| crystal | symmetry | case | method | result |
|---|---|---|---|---|
| tetragonal LiCr₄Se₅ | No. 87 | (112) surface plane | r2SCAN+rVV10 | work function 4.6 eV |
| orthorhombic NbWS₅ | No. 31 | - | r2SCAN+rVV10 | volume 20 Å³/atom |
| tetragonal ScFeRh₂Al₂ | No. 123 | - | r2SCAN meta-GGA | ΔEf -0.8 eV/atom |
| cubic RhPdCu₂ | No. 225 | - | r2SCAN meta-GGA | largest local moment 0.80 Bohr magnetons; net magnetization 0.28 T; absolute value of the spin polarization at EF 81 %; energy gain of the FM state over the most stable alternative spin configuration 68 meV per magnetic atom |